beta-Ga2O3, hafnium–carbon defect pair (Hf_Ga–C_O), most stable geometry for each charge state by HSE06 (remark: the pair may not be bound; not checked against measurements) → lowest of the three principal elastic dipole components, charge +1, Fermi level pinned to the VBM (positive = lattice dilation) 0.0 eV, middle of the three eigenvalues of the elastic dipole P, charge state q = +1, Fermi level pinned at the VBM, P > 0 for expansion 17.6 eV, largest eigenvalue of the defect force-dipole tensor at charge +1, with the Fermi level at the valence band edge (positive when the defect expands the lattice) 18.7 eV
monoclinic ZrO2 (P21/c), Ge on Zr's site next to Si on Zr's site, in its lowest form at each charge by DD-r²SCAN (remark: not checked against measurements) → algebraically smallest eigenvalue of Pij, the elastic dipole tensor, in the 0 charge state (positive if the crystal expands) -20.1 eV, second-largest principal component of the elastic dipole tensor for charge state 0 (positive if the defect expands the lattice) -5.4 eV, elastic dipole tensor, max. principal value (q = 0, > 0 for expansion) 3.1 eV
Si, gold–vacancy pair (Va_Si–Au_Si), most stable geometry for each charge state by HSE06 → lowest of the three principal elastic dipole components, charge -1, Fermi level pinned to the VBM (positive = lattice dilation) -32.1 eV, middle of the three eigenvalues of the elastic dipole P, charge state q = -1, Fermi level pinned at the VBM, P > 0 for expansion -14.1 eV, largest eigenvalue of the defect force-dipole tensor at charge -1, with the Fermi level at the valence band edge (positive when the defect expands the lattice) -14.1 eV
cubic diamond (C), hydrogen–magnesium defect pair (H_i–Mg_C), most stable geometry for each charge state by DD-r²SCAN → lowest of the three principal elastic dipole components, charge -1, Fermi level pinned to the VBM (positive = lattice dilation) 26.1 eV, middle of the three eigenvalues of the elastic dipole P, charge state q = -1, Fermi level pinned at the VBM, P > 0 for expansion 43.5 eV, largest eigenvalue of the defect force-dipole tensor at charge -1, with the Fermi level at the valence band edge (positive when the defect expands the lattice) 45.5 eV
GaN, phosphorus–manganese defect pair (P_N–Mn_Ga), most stable geometry for each charge state by r²SCAN (remark: not checked against measurements) → lowest of the three principal elastic dipole components, charge +2, Fermi level pinned to the VBM (positive = lattice dilation) 10.9 eV, middle of the three eigenvalues of the elastic dipole P, charge state q = +2, Fermi level pinned at the VBM, P > 0 for expansion 18.3 eV, largest eigenvalue of the defect force-dipole tensor at charge +2, with the Fermi level at the valence band edge (positive when the defect expands the lattice) 18.3 eV
o-HfO2 (Pca21), hydrogen–titanium defect pair (H_i–Ti_Hf), most stable geometry for each charge state by HSE06 (remark: the supercell may bias an open shell's anisotropy; not checked against measurements) → algebraically smallest eigenvalue of Pij, the elastic dipole tensor, in the 0 charge state (positive if the crystal expands) -3.2 eV, second-largest principal component of the elastic dipole tensor for charge state 0 (positive if the defect expands the lattice) -0.1 eV, elastic dipole tensor, max. principal value (q = 0, > 0 for expansion) 2.3 eV
α-Al2O3 (R-3c), silicon–chlorine defect pair (Si_Al–Cl_O), most stable geometry for each charge state by DD-r²SCAN (remark: not checked against measurements) → algebraically smallest eigenvalue of Pij, the elastic dipole tensor, in the 0 charge state (positive if the crystal expands) 23.6 eV, second-largest principal component of the elastic dipole tensor for charge state 0 (positive if the defect expands the lattice) 31.8 eV, elastic dipole tensor, max. principal value (q = 0, > 0 for expansion) 41.7 eV
cassiterite (SnO2), antimony-for-tin substitution, most stable geometry for each charge state by HSE06 (remark: not checked against measurements) → lowest of the three principal elastic dipole components, charge +1, Fermi level pinned to the VBM (positive = lattice dilation) -6.1 eV, middle of the three eigenvalues of the elastic dipole P, charge state q = +1, Fermi level pinned at the VBM, P > 0 for expansion -4.0 eV, largest eigenvalue of the defect force-dipole tensor at charge +1, with the Fermi level at the valence band edge (positive when the defect expands the lattice) -1.1 eV